First-principles data

With r²SCAN, we obtain for Zr4NiCu [P4/mcc] a formation energy per atom of -0.22 eV per atom.

Calculations on Mg₂Cd₄S₃Se₃ [P2/m, no. 10] with HSE yield a computed widest band gap in the vicinity of the Fermi level of 0.868 eV and a computed ε(lowest unoccupied) − ε(highest occupied) of 0.868 eV.

Calculations on Be₂Ru(10-10) surface [P6₃/mmc, no. 194] (3.7 Å thick film) with r²SCAN yield a mean nearest-neighbour (NN) spacing of 2.209 Å, a geometric slab thickness excluding atomic radii of 2.608 Å and a minimum atomic pair distance r_min of 2.059 Å.

With LC-ωPBE, we obtain for neutral Al_Mg in MgFeAlO₄ [Imma, no. 74] (28-atom supercell) (remark: doubtful) a maximum spin magnetic moment on a single atom of 4.108 μB.

With r²SCAN, we obtain for Sc₂C₃N₆ [R-3c, no. 167] a length of lattice vector a of 5.959 Å and a unit-cell edge length c of 28.96 Å.

With r2SCAN+SOC, we obtain for TiRuIrSn [I-4m2, no. 119] an average DOS within approximately ±0.4 eV of the Fermi level of 0.339 states/eV per atom.

With r²SCAN, we obtain for Li₄BaAs₂(10-11) surface [R-3m, no. 166] (11.4 Å thick film) an E_surf of 0.52 J m⁻².

With r²SCAN, we obtain for Pt_Cu (next to 6 Au and 6 Cu) in Au₄Cu₅ [I4/mmm, no. 139] (1 of 15 replaced) (remark: doubtful: it includes the strain energy of another functional's geometry) a substitutional energy of -0.13 eV.

Calculations on FePt₄Ni₃ [I4/mmm, no. 139] with HSEsol yield a magnetic moment per atom of 1.04 μB/atom.

With MACE-MPA-0 (machine-learned potential), we obtain for Y₄Cu₃AgSe₈ [P3m1, no. 156] a G_H of 23.09 GPa, a Young's modulus (Voigt–Reuss–Hill average) of 61.32 GPa, an elastic tensor component C11 of 98.14 GPa, an elastic tensor component C12 of 42.42 GPa, an elastic tensor component C13 of 36.12 GPa and an elastic tensor component C33 of 109.1 GPa.

Calculations on Nb₂Ti₃C₅(100) surface [C2/m, no. 12] (8.9 Å thick film) with GGA-PBEsol yield an average DOS within approximately ±0.2 eV of the Fermi level of 0.351 states/eV per atom.

Calculations on a neutral Si vacancy (site 3 of 3) in La2TiIr3Si4 [P-4m2] (30-atom cell) with HISS yield an average DOS within approximately ±0.4 eV of the Fermi level of 0.516 states/eV per atom.

With PBEsol+DMFT, we obtain for CoNi₂Sn₄(001) surface [C2/m, no. 12] (10.0 Å thick film) a long-time d-shell moment in the paramagnet (maximum over sites) of 0.138 μB, a maximum short-time (τ = 0) d-shell moment of 1.358 μB and a m*/m_band of 1.221.

Calculations on an isolated sheet of HfSTe with r²SCAN yield a m_h* (harmonic average over directions) of 0.150 mₑ.

Measurements on Ta (Im-3m) find a refractive index of 2.05 (at 579 nm). Calculations on bcc Ta with DFT-LDA yield an optical reflectivity at a wavelength of 589 nm of 52.08 %, a refractive index n (λ = 589 nm) of 1.724, an extinction coefficient k at 589 nm of 2.640, a refractive index n (λ = 193 nm) of 1.079 and an extinction coefficient k at 193 nm of 3.116.

Calculations on an isolated sheet of HfZr₂Se₂Te₄ [Cm, no. 8] (2-layer) with r²SCAN yield an E_vac − E_F of 4.96 eV.

With GGA-PBEsol, we obtain for RhCoHgGa [F-43m, no. 216] a magnetic moment per atom of 0.05 μB/atom.

With HSE, we obtain for a neutral Zn-on-Ni antisite in YNi4Zn8 [C2/m] (26-atom cell) an average DOS within approximately ±0.4 eV of the Fermi level of 0.353 states/eV per atom.

Calculations on ZrBi [P4/nmm] with GGA-PBEsol yield a formation energy per atom of -0.43 eV per atom.

With GGA-PBEsol, we obtain for Ta substituting for Sr in SrCa2Ga2 [I4/mmm] (1 in 5) a substitutional energy of 3.51 eV.

Calculations on La3SnO3 [C2/m] with r2SCAN+SOC (remark: doubtful: the average over energy may be far from the value at the Fermi level itself, and can even change the other way) yield an average DOS within approximately ±0.4 eV of the Fermi level of 0.208 states/eV per atom.

Calculations on NiAgCu₄ [P-3m1, no. 164] with GGA-PBEsol yield a polycrystalline shear wave velocity of 2.449 km s⁻¹ and a θ_D from the mean sound velocity of 356.1 K.

With HSE, we obtain for KCd₂F₅(100) surface [Immm, no. 71] (7.0 Å thick film) an E_surf of 0.34 J m⁻².

With r2SCAN+SOC, we obtain for NbRu₆Al₅(001) surface [Immm, no. 71] (6.4 Å thick film) an average DOS within approximately ±0.2 eV of the Fermi level of 0.723 states/eV per atom.

With HSE, we obtain for MgY₂Te₄(110) surface [C2/m, no. 12] (12.2 Å thick film) an electron affinity (EA) of 3.66 eV.

With r²SCAN, we obtain for the (11-20) surface of RbCrSe2 [P-3m1] (5.7 Å film) a maximum spin magnetic moment on a single atom of 3.386 μB.

Calculations on the (0001) surface of Co2Ni3Cu [P-3m1] (6.1 Å film) with r2SCAN+rVV10 (remark: doubtful) yield a spin polarization near the Fermi level of -81.26 %.

Experimentally, Ti (P63/mmc) has a = 2.95, c = 4.65 Å (α (hcp)). With r²SCAN, we obtain for alpha-Ti [P63/mmc] a length of lattice vector a of 2.935 Å and a unit-cell edge length c of 4.638 Å.

With GW (G0W0@r2SCAN), we obtain for an isolated sheet of Ge₄SSe₂Te [Pm, no. 6] (number of layers: 1) a computed smallest direct gap of 2.378 eV.

With GGA-PBEsol, we obtain for UPdSn [P6₃/mmc, no. 194] a formation energy per atom of -0.38 eV per atom.

With HSEsol, we obtain for Au₃GeSb(010) surface [P-1, no. 2] (12.4 Å thick film) an average DOS within approximately ±0.2 eV of the Fermi level of 0.320 states/eV per atom.

Calculations on neutral Vac_O (site 1 of 4) in MnVP₂O₈F₂ [P-1, no. 2] (28-atom supercell) with GGA-PBEsol (remark: doubtful) yield a computed widest band gap in the vicinity of the Fermi level of 0.564 eV.